Calculated properties

[Stillinger-Weber (force field)] Hg4ZnS2Te3 [No. 160]: average volume per atom = 28.9 Å³ per atom
[r²SCAN+rVV10] alpha-PtO2 [No. 186]: average volume per atom = 11.6 Å³ per atom